Computed values

formula; symmetry; case; functional; remark; result
Ru(0001)-(2×2) with 0.25 ML of O in hcp sites; -; "C atom (bonded to N and 2 C; 2.8 Å above the adsorbate-free surface's top heavy atom) of intact adsorbed benzotriazole, coverage 0.99 per nm²"; r²SCAN ΔSCF on r²SCAN+rVV10 geometries; not checked against measurements; "core-level C 1s binding-energy shift (relative to C bonded to N and 2 C in gaseous benzotriazole, 1.36, 1.39 and 1.41 Å from its heavy neighbours, after adding the adsorbate-free surface's work function) -0.84 eV; initial-state part of the C 1s shift (relative to C bonded to N and 2 C in gaseous benzotriazole, 1.36, 1.39 and 1.41 Å from its heavy neighbours, after adding the adsorbate-free surface's work function) 1.68 eV; final-state (screening) part of the C 1s shift (relative to C bonded to N and 2 C in gaseous benzotriazole, 1.36, 1.39 and 1.41 Å from its heavy neighbours, after adding the adsorbate-free surface's work function) -2.52 eV"
bare RuAl (110) substrate; -; "surface Ru atom (bonded to H, 6 Al and 4 Ru, and to Si of the adsorbate; 0.1 Å above the adsorbate-free surface's top heavy atom; one of 2 alike) beside reacted SiH2(NMe2)2 (split into C4H12N2Si (on Al and Ru) and 2 × H (on Ru)), coverage 1.00 per nm²"; PBEsol ΔSCF on r²SCAN+rVV10 geometries; "its lab check passed, but had no case like this; other products may be lower"; core-level Ru 3d5/2 binding-energy shift (relative to the substrate's own line) 0.20 eV
the gas-phase dissociative ionization e⁻ + SnMeI3 → SnI3⁺ + CH3 + 2 e⁻; -; -; ωB97M-V//ωB97X-D3(BJ); not checked against measurements; thermochemical threshold energy at 0 K 10.39 eV
non-crystalline InGaZnO4 formed by cooling at 270 kelvin per picosecond; -; "Ga atom (neighbours O at 1.85, 1.86, 1.86 and 1.93 Å; nearest metal In at 3.05 Å; 2.41 Å from the defect) at an O vacancy (charge +2; the missing O was bonded to 1 In and 2 Ga; nearest metals Ga at 2.1 Å, In at 2.2 Å, Ga at 2.4 Å, Zn at 3.0 Å and Ga at 3.0 Å)"; HSE06 on r²SCAN geometries; "such values missed their lab check; a learned potential made the glass; includes a lasting rearrangement of the glass"; "quadrupole coupling C_Q of ⁷¹Ga 34.2 MHz; field-gradient asymmetry η 0.16"
*SiH2Br → *SiHBr + *H on t-MoSi2(112) (tetragonal phase, Si-terminated); -; -; rev-vdW-DF2; -; "Si-H distance in the transition state (breaking bond) 1.78 Å; magnitude of the transition state's imaginary frequency (rigid slab) 323 cm-1; net Bader charge on the adsorbate in the transition state -0.23 e; zero-point correction to the forward barrier -0.06 eV"
EtOH adsorbed on hydroxylated monoclinic HfO2(-111), with 2.3 terminal OH and 2.3 bridging OH per nm²; -; coverage 0.76 per nm², intact; r²SCAN+rVV10; -; "deformation energy of the surface 0.28 eV; deformation energy of the adsorbate 0.07 eV; interaction energy of the deformed adsorbate and surface -1.84 eV; nonlocal dispersion term of the adsorption energy -0.27 eV"
amorphous Al2O3 with 7.2 OH per nm²; -; reaction OH* + pyrrole → NC4H4* + H2O, 1.11 nm² cell; optB88-vdW//r²SCAN+rVV10; "not checked against measurements; one patch of a glass that a learned potential made; other bonds change too; the slab has a lower form"; "reaction energy (from the separated reactants to the adsorbed products) -0.01 eV; reaction energy (from the separated reactants to the separated products) 0.97 eV; desorption energy of the gaseous product 0.99 eV"
V; Im-3m; CTB on (112), after sliding sideways from the ideal structure, under 3% tensile strain along the plane's normal, counting the work against that constant stress; RPBE on r²SCAN geometries; not checked against measurements; fault energy 209 mJ/m²
the reaction Al(CH3CH(CH2)CH3)* + H* → Al* + CH3CH(CH3)CH3* on Al-terminated Al3Ta(110); -; -; RPBE//rev-vdW-DF2; a lower minimum lies just before the saddle; activation barrier from the separately adsorbed reactants 1.35 eV
Cu; Fm-3m; bismuth on a copper site at a coherent twin boundary (CTB) on (111); r2SCAN; this method missed its lab check; change in the fault energy per 1% of sites (estimated for a dilute random solution) -4.9 mJ/m²
reaction acac* → CH3C(O)CHC(CH2)O* + H* on Si-terminated IrSi(011) (axes b < a < c); -; acac: acetylacetonate; RPBE//rev-vdW-DF2; -; activation barrier from the adsorbed reactant 0.20 eV
gaseous Hf(NMe2)(OEt); -; name: (dimethylamido)(ethoxo)hafnium; PBE0-D3(BJ)//ωB97X-D3(BJ); not checked against measurements; "vertical ionization energy 6.02 eV; adiabatic ionization energy 5.69 eV"